Calculated properties

Fe3Co [P4/mmm, tetragonal]
functional: r²SCAN
E_f: -0.13 eV per atom